Simulation summary

Cd5HgS4Te2 (space group P1), neutral Hg-on-Te antisite (next to 3 Cd and 1 Hg), 24-atom cell, from the pure elements by r2SCAN+SOC (remark: doubtful: it includes the strain energy of another functional's geometry) -> defect formation enthalpy ΔHf 1.87 eV
aluminum(III) oxide (Al₂O₃) (space group P6₃/mmc), V_{Al}⁰ (5-fold site), 40-atom cell, Al-rich by DFT-r2SCAN -> defect formation enthalpy ΔHf 12.56 eV
TiHfGe (space group I4/mmm), Ge_{Hf}⁰, 30-atom cell, from the pure elements by MACE-MPA-0 (machine-learned potential) -> defect formation enthalpy ΔHf 2.75 eV
ordered W₀.₇₅Mo₀.₂₅N (space group Pmn2₁), V_{Mo}⁰, 32-atom cell, from the pure elements by PET-MAD-S 1.6 (machine-learned potential) -> defect formation enthalpy ΔHf -2.11 eV